Computed values

r2SCAN molecular dynamics run on boron nitride, primary knock-on boron atom, hexagonal BN structure, bonded to 3 N, 192-atom cell at 0 K, at r2SCAN+rVV10's lattice, kicked about 3° off [-1010], 3° from pointing at a bonded neighbour, on a line that passes 0.1 Å from the N atom 1.4 Å ahead, one trajectory after a recoil of 39.1 eV finished: displacement of the primary knock-on atom from its lattice site at 23.23 fs = 0.60 Å, displacement of the primary knock-on atom from its lattice site at 35.59 fs = 0.69 Å, displacement of the primary knock-on atom from its lattice site at 52.07 fs = 0.34 Å, displacement of the primary knock-on atom from its lattice site at 76.81 fs = 0.55 Å, displacement of the primary knock-on atom from its lattice site at 116.11 fs = 0.26 Å, displacement of the primary knock-on atom from its lattice site at 171.15 fs = 0.43 Å
r2SCAN molecular dynamics run on Si2N2O, recoiling O atom, sinoite structure, axes c < b < a, bonded to 2 Si, 200-atom cell at 0 K, kicked about 3° off [010], 74° from pointing at a bonded neighbour, on a line that passes 1.6 Å from the Si atom 0.4 Å ahead, one trajectory after a recoil of 18.8 eV finished: displacement of the primary knock-on atom from its lattice site at 28.3 fs = 2.97 Å, displacement of the primary knock-on atom from its lattice site at 41.78 fs = 3.79 Å, displacement of the primary knock-on atom from its lattice site at 63.41 fs = 4.77 Å, displacement of the primary knock-on atom from its lattice site at 94.25 fs = 5.52 Å, displacement of the primary knock-on atom from its lattice site at 141.12 fs = 5.63 Å, displacement of the primary knock-on atom from its lattice site at 209.39 fs = 5.12 Å